DFT results

formula & symmetry & case & theory & remark & theoretical energy gap [eV] & expt. \\
\hline
trigonal BaMg$_{2}$P$_{2}$O$_{8}$ & P-3 & - & HSE03 & - & 6.40 & - \\
cubic C$_{4}$H$_{12}$Br$_{4}$FeAs & F-43m & at 1 GPa & DFT-LDA & - & 0.82 & - \\
orthorhombic SO$_{2}$ (sulfur dioxide) & Aea2 & at 2 GPa & evGW@r²SCAN & - & 7.07 & - \\
AlB2-type tantalum diboride & P6/mmm & +2.4% shear strain between [0001] and [11-20] & GGA-PBEsol & - & 0.00 & unstrained TaB2 (P6/mmm): band gap = 0 eV (metallic, no gap) \\
tetragonal WC (tungsten carbide) & P4/nmm & - & SCAN & - & 0.00 & WC (P-6m2): band gap = 0 eV (a metal, no gap) \\
tetragonal MnNi$_{2}$As & P4/mmm & -2.4% biaxial strain in the (001) plane & vdW-DF & - & 0.00 & - \\
monoclinic Sc$_{2}$YAlN$_{4}$ & Cm & - & r²SCAN50 & - & 4.09 & - \\
Na4CdAs2 & R-3m & - & GW (G₀W₀@r²SCAN) & - & 1.42 & - \\
rhombohedral Be$_{2}$Mg$_{3}$Se$_{2}$Te$_{3}$ & R3m & -1% biaxial strain in the (0001) plane & B3LYP & - & 2.70 & - \\
trigonal Ir$_{4}$NiCu$_{5}$ & P3m1 & - & HSE & - & 0.00 & - \\
monoclinic ordered SnSe$_{0.5}$Te$_{0.5}$ & Cm & on the lattice of Pb2SeTe & HSE & - & 0.91 & - \\
triclinic C$_{7}$H$_{7}$IN$_{2}$O & P-1 & at 2 GPa & HSE06+D3 & - & 4.61 & - \\
monoclinic PtPdV$_{6}$Si$_{4}$ & Pm & -3% uniaxial strain along [010] & optB88-vdW & - & 0.00 & - \\
HfNiSi2 & Pmn21 & on the lattice of NiPtSi2 & HSE & - & 0.00 & - \\
HfCr2N & Cmmm & - & HSE & - & 0.00 & - \\
V3Te4Se2 & P3m1 & - & HSE06+D3(BJ) & - & 0.00 & - \\
monoclinic AgAlSnS$_{4}$ & C2 & on the lattice of AgAlGeS4 & HSEsol & - & 2.01 & - \\
AuCd4 & I4/m & - & WC & - & 0.00 & - \\
hexagonal W$_{3}$VSe$_{8}$ & P-6m2 & +1.6% biaxial strain in the (10-10) plane, other dimensions held & r²SCAN+D3(BJ) & doubtful: so small a gap may close between the k-points & 0.05 & - \\
orthorhombic TaW$_{3}$Se$_{8}$ & Pmm2 & - & HSE06+D3(BJ) & - & 0.00 & - \\
trigonal PbSn$_{2}$S$_{3}$ & P-3m1 & -1.5% uniaxial strain along [1-100] & TPSS & - & 0.00 & - \\
tetragonal BaLaFeTaO$_{6}$ & I-4 & - & PBEsol+DMFT & - & 1.85 & - \\
BaPtO3 & Cmcm & - & LMBJ & - & 1.59 & - \\
monoclinic Mn$_{2}$Ag$_{5}$Ga & P2/m & - & HSE & - & 0.00 & - \\